Calculated properties

gaseous LaCl, name: lanthanum monochloride
functional: binary-encounter-Bethe (BEB) theory on G0W0 levels//ωB97X-D3(BJ)
remark: not checked against measurements; a ground state's spin is unsure; spin-contaminated
⟨σ_ion v⟩ for Maxwellian electrons at kT_e = 2 eV: 4.2e-15 m³/s
⟨σ_ion v⟩ for Maxwellian electrons at kT_e = 3 eV: 1.5e-14 m³/s
⟨σ_ion v⟩ for Maxwellian electrons at kT_e = 5 eV: 4.9e-14 m³/s
⟨σ_ion v⟩ for Maxwellian electrons at kT_e = 10 eV: 1.4e-13 m³/s

dissociation of adsorbed AlClF into AlF* and Cl* on Al-terminated NiAl(100)
functional: rev-vdW-DF2
d(Al–Cl) at the transition state for the bond being cleaved: 3.05 Å
absolute value of the transition-state imaginary frequency, frozen slab: 87 cm⁻¹
net Bader charge on the adsorbate in the activated complex: -1.08 e
zero-point energy contribution to the forward activation barrier: -0.01 eV